Simulation summary

Crystal, Case, Functional, Remark, Result
(101)-oriented alpha-cristobalite SiO₂ with 4.9 Q3 Si-OH surface sites per nm², "band of the Si-O stretch of OH bonded to Si (mixed with the motion of the slab's own bonds; one mode per cell) at the reacting site after the step O-Hf(OMe)3* + H2S → O-Hf(OMe)2(SH)* + MeOH (earlier: Hf(OMe)4 monomer binds at O-H and loses OMe as MeOH), simulation cell of 1.6 nm²", r2SCAN+rVV10, the product may have lower forms, average length of the bonds undergoing the stretching vibration 1.628 angstrom; axial component of the bond's Cartesian interatomic force constant 25.8 eV/Å²; weight of the assigned motion in the band 76 %
Ir(111) with no preadsorbed species, "band of the Ir-F stretch of F bonded to Ir (one mode per cell) at the reacting site before the step F* + SiF3* → SiF4 (earlier: SiF4 dissociates at its bond to F), simulation cell of 1.0 nm²", PBEsol, -, average length of the bonds undergoing the stretching vibration 1.946 angstrom